Calculated properties

The (11-20) face of CdZnSSe in P3m1 (4.0 Å thin film) was studied in PBE0@PBE, where its electron affinity equals 2.95 eV.
Within DFT-PBEsol, a neutral S-on-Se antisite (next to 1 Hf and 2 Zr) in a sheet of Hf2ZrS3Se3 (27-atom cell) is found to have an ionization potential (IP) of 5.81 eV.
The (110) face of CsCl-type MgAg (9.3 Å thin film) was studied in PET-MAD-S 1.6 (machine-learned potential), where its surface energy γ equals 0.97 J m⁻².
Within DFT-PBEsol, a neutral Nb antisite on the Ta site (Nb(Ta)) in TaNb2N3 (tantalum niobium nitride) in P-6m2 (24-atom simulation cell) is found to have a density of states N(E) averaged over approximately EF ± 0.4 eV of 0.113 states/eV per atom.
Within revPBE+D3(BJ), the (11-20) face of rhombohedral LaGaO3 (5.6 Å thin film) is found to have an electron affinity of 2.76 eV.
Within DFT (r2SCAN), HfCoNiSi2 (hafnium cobalt nickel silicide) in C2/m is found to have a unit-cell edge length a of 10.32 Å, a lattice parameter b of 3.700 Å and a lattice parameter c of 7.399 Å.
A neutral Cu interstitial in InGa4AlSb6 in R3 (24-atom cell) was studied in DFT (r2SCAN), where its calculated ε(lowest unoccupied) − ε(highest occupied) equals 0.000 eV.
The (0001) face of D019 Fe3Ga in P63/mmc (4.1 Å thin film) was studied in PW91, where its magnetic moment equals 1.86 μ_B/atom.